Computed values

La2LuAlSi2O10 (P-1) by r²SCAN+U ΔSCF, scaled to measurement => E_abs(Ce³⁺, lowest 4f→5d) 3.74 eV
Li2Ca5(CO3)6·2H2O (No. 7) by HSE06+D3 => volume 10.9 Å³/atom
TmCu3I6 (No. 162), (0001) slab by r2SCAN => surface energy γ 0.03 J/m2
Cs4TlPb2BiF12 (No. 2) by PBE0 => enthalpy of formation -2.53 eV per atom
Ag2GaBSe4 (No. 82) by the study of doping limits (r²SCAN, against HSE06's band edges) => n-type Fermi-level limit below E_C 1.09 eV
YbHf7O6N6 (Pa-3) by r2SCAN => magnetic moment 0.00 Bohr magnetons per atom
double perovskite strontium aluminum niobate by HSE06's gap, shifted by Allen-Heine-Cardona theory (r²SCAN) and a learned potential's expansion (of a structure that only it relaxed) => renormalized bandgap at room temperature with phonons from r²SCAN 3.94 eV
Nb10ZnAl4 (No. 10) by r2SCAN => bulk modulus K 167 GPa
La7Ti8Sb8O45(TeO3) (No. 1) by HSE06 => enthalpy of formation -2.56 eV per atom
Eu4WO7 (No. 4), (001) slab by r2SCAN => surface energy γ 0.89 J/m2
La9C48O8 (No. 164) by r²SCAN+rVV10 => magnetic moment 0.06 Bohr magnetons per atom
Rb2CoSe2 (No. 72) by r²SCAN+rVV10 => shear modulus G 9 GPa, Young's modulus 24 GPa
orthorhombic cobalt ditelluride by r2SCAN => bulk modulus K 75 GPa
YScMg6 (No. 215) by r2SCAN => shear modulus G 19 GPa, Young's modulus 50 GPa
KNi2AlO6 (No. 63) by r²SCAN+U => volume 12.9 Å³/atom
Na3VSe4 (No. 33), interstitial Ag by r²SCAN+rVV10 => binding energy for single-Ag insertion -0.07 eV, volume change on inserting one Ag atom 22.1 Å^3, net cell magnetic moment change ΔM for one added Ag atom 1 Bohr magnetons